{"formula": "gas-phase negative ion formation via e⁻ + RuO2F → RuO2⁻ + F", "xc": "PBE0-D3(BJ)//ωB97X-D3(BJ)", "remark": "not checked against measurements", "reaction threshold energy from thermochemistry at 0 K [eV]": 1.78}